First-principles data

| Compound | Symmetry | System | Functional | Remark | Result |
|---|---|---|---|---|---|
| monoclinic PbTiO<sub>4</sub> | P2/c, monoclinic | (010) surface plane | r²SCAN+rVV10 | about 0.4 eV more on a face of like energy | ionization potential (semilocal DFT) 7.21 eV; semilocal EA 5.17 eV |
| monoclinic Pt<sub>5</sub>Si<sub>4</sub> | P2<sub>1</sub>/m, monoclinic | - | DFT-LDA | - | formation enthalpy -0.7 eV atom⁻¹ |
| tetragonal TaNi<sub>12</sub>CuZn<sub>2</sub> | I4/mmm, tetragonal | (101) surface plane | r2SCAN meta-GGA | - | specific surface energy 2.4 J m⁻² |
| hexagonal Mg<sub>2</sub>Co<sub>3</sub>Ni<sub>9</sub>P<sub>7</sub> | P-6, hexagonal | - | r2SCAN meta-GGA | - | ρ<sub>calc</sub> 6.57 g cm⁻³; energy above the convex hull of competing phases 14 meV atom⁻¹; E<sub>coh</sub> per atom 4.51 eV atom⁻¹; DOS at the Fermi level 0.52 per eV per atom |